We ran PBEsol on HSE06 geometries on the point defect Sc_Hf in monoclinic HfO2 (charge +1, spin 1, about C1 symmetry, nucleus: O with 3 Hf at 2.04 to 2.21 Å, 2.64 Å from the atom with the most spin) (remark: a lower, rearranged state exists) and found that its isotropic ¹⁷O hyperfine coupling a is -5.46 MHz, its axial ¹⁷O hyperfine coupling b (A∥ = a + 2b) is -6.96 MHz, its quadrupole coupling eQVzz/h of ¹⁷O is -1.59 MHz and its net spin on the atom (in its Voronoi cell) is 0.107 electrons. When Hf_Zr-F_O in monoclinic ZrO2 [P2_1/c] (charge 0, spin 1/2, on the O site with 3 Zr at a mean 2.09 Å, about C1 symmetry, nucleus: O with 4 Zr at 2.16 to 2.26 Å, 4.0 Å from the atom with the most spin) is calculated with DD-PBE0 on HSE06 geometries, the isotropic ¹⁷O hyperfine coupling a is -0.57 MHz, the axial ¹⁷O hyperfine coupling b (A∥ = a + 2b) is -2.51 MHz, the quadrupole coupling eQVzz/h of ¹⁷O is -0.60 MHz and the net spin on the atom (in its Voronoi cell) is 0.027 electrons. We ran r²SCAN on HSE06 geometries on Si_Al-Mg_Al in corundum (Al2O3) (charge +1, spin 1/2, about C1 symmetry, nucleus: O with 3 Al at 1.85 to 1.92 Å and 1 Mg at 2.09 Å, 2.68 Å from the atom with the most spin) (remark: in a test radical the isotropic part was over 25% off the all-electron value) and found that its isotropic ¹⁷O hyperfine coupling a is -3.95 MHz and its axial ¹⁷O hyperfine coupling b (A∥ = a + 2b) is -5.74 MHz.